compound  space group  case  theory  remark  result
orthorhombic FeNa2Br4  Cmmm  Cl(Br) (5-fold site), 25% Cl substitution  optB86b-vdW+U  -  net spin moment of the cell 4 μB; largest spin moment on one atom 3.751 μB
Y2CoMnO6  P21/c  -  HSE12s  -  magnetic moment 0.60 μB per atom
Co2CuAl2  I4/mmm  neutral Cu vacancy, 25-atom cell  PBEsol+SOC  -  density of states within about 0.4 eV of the Fermi level 0.748 states/eV per atom; net spin moment of the cell 11.96 μB; largest spin moment on one atom 1.258 μB; largest orbital moment on one atom, in size 0.045 μB
(110)-oriented monoclinic Nb2Ta4C5 surface  C2/m  slab thickness = 4.5 Å  DFT (PBEsol)  -  work function 3.66 eV
(010)-oriented orthorhombic CrV11 surface  Cmmm  slab thickness = 6.3 Å  DFT (r2SCAN)  -  surface energy 2.71 J/m²
monoclinic ordered Ba0.5Sr1.5Zn  C2/m  -  DFT (PBEsol)  -  lowest optical phonon at the zone centre (negative if imaginary) 29.53 cm⁻¹
monoclinic Al6GaScN8  Pm  V(N)⁰ (site 2 of 8), supercell of 32 atoms  DFT (r2SCAN)  -  mean outward shift of the defect site's first shell of neighbours -0.085 Å; largest shift of a host atom 0.190 Å
ErV2Ga4  I4/mmm  -  v2-sregTM  -  density of states within about 0.2 eV of the Fermi level 1.192 states/eV per atom; spin polarisation near the Fermi level -58.56 %; largest spin moment on one atom 2.858 μB
monoclinic WNbTaHfC4  Cm  -  hybrid DFT (HSE06)  -  formation energy -0.60 eV per atom
tetragonal BiIn2LiS2  I-4m2  -  DFT (PBEsol)  -  density of states within about 0.4 eV of the Fermi level 0.129 states/eV per atom; shear modulus (Hill average) 12.93 GPa; Young's modulus (Hill average) 34.47 GPa; elastic constant C11 69.08 GPa; elastic constant C12 29.80 GPa; elastic constant C13 30.72 GPa
tetragonal BeP2  P41212  -  PET-OMat-S (machine-learned potential)  -  formation energy -0.33 eV per atom
monoclinic Cu4AgNiCo6  Cm  -  BLYP  -  density of states within about 0.4 eV of the Fermi level 1.092 states/eV per atom; spin polarisation near the Fermi level -71.19 %; largest spin moment on one atom 1.669 μB
Ge3Si2C  P3m1  -  mTASK  -  density of states within about 0.4 eV of the Fermi level 0.059 states/eV per atom
monoclinic Ti2Hf2Se5Te3  Pm  freestanding sheet, layer count 2  DFT (r2SCAN)  -  work function 5.11 eV
Pd2NiAu  R-3m  (11-20) surface, 4.1 Å film  DFT (PBEsol)  -  surface energy 1.82 J/m²
VMoNi12Ga2  I4/mmm  -  DFT (PBEsol)  -  density of states within about 0.4 eV of the Fermi level 0.762 states/eV per atom
(11-20)-oriented hexagonal HfBe2 surface  P6/mmm  slab thickness = 9.4 Å  r2SCAN+rVV10  -  density of states within about 0.2 eV of the Fermi level 0.888 states/eV per atom
monoclinic PtSnS3Se  Cm  -  HSE06+D3(BJ)  -  calculated band gap 1.82 eV
cubic AuNi4Sc  F-43m  -  r2SCAN+rVV10  -  density of states within about 0.4 eV of the Fermi level 0.973 states/eV per atom
Y4P3Bi  Pm-3m  -  N12-SX  -  calculated band gap 0.00 eV
tetragonal IrTi2  I4/mmm  -  DFT (PBEsol)  -  formation energy -0.73 eV per atom
tetragonal Pt2CoZr  P4/mmm  Ir(Pt), sublattice concentration 1/16  DFT (PBEsol)  -  density of states within about 0.4 eV of the Fermi level 0.633 states/eV per atom; spin polarisation near the Fermi level -49.94 %; net spin moment of the cell 7.098 μB; largest spin moment on one atom 0.933 μB
ScIn4N5  -  (100) film, about 7 Å thick ({310} on the underlying cubic axes)  hybrid DFT (HSE06)  -  calculated smallest direct gap 1.192 eV
(001)-oriented orthorhombic In2PdCa surface  Cmcm  slab thickness = 3.9 Å  DFT (r2SCAN)  -  density of states within about 0.2 eV of the Fermi level 1.065 states/eV per atom
orthorhombic Rh5RuY6  Cmmm  -  DFT (r2SCAN)  -  volume 19.8 Å³ per atom
defect chalcopyrite Ga2MnS4  -  Sn(Ga) (site 1 of 2), sublattice concentration 1/10  PET-OMat-S (machine-learned potential)  -  substitution energy 1.28 eV
Li2AlGaTe2Se2  P1  -  PET-OMat-S (machine-learned potential)  -  volume 27.1 Å³ per atom
CrPO5  -  freestanding sheet  PBEsol+SOC  -  largest spin moment on one atom 0.987 μB; largest orbital moment on one atom, in size 0.027 μB
monoclinic TaHf2Mg3N6  C2/m  Hf(Mg)⁰ (site 1 of 2), supercell of 36 atoms  DFT (PBEsol)  -  density of states within about 0.4 eV of the Fermi level 0.163 states/eV per atom
Ag3Te  Pm-3m  neutral Ag vacancy, 32-atom cell  DFT (r2SCAN)  -  density of states within about 0.4 eV of the Fermi level 0.213 states/eV per atom
monoclinic SnSc6GeS4  C2/m  -  hybrid DFT (HSE06)  -  density of states within about 0.4 eV of the Fermi level 0.403 states/eV per atom
monoclinic Zn3CdMg2S6  Cm  Cd(i)⁰, 24-site supercell, all Δμ = 0 relative to the elemental phases  DFT (PBEsol)  doubtful: it relaxed to a cell whose proportions differ from the given one's by over 8%  formation energy 2.92 eV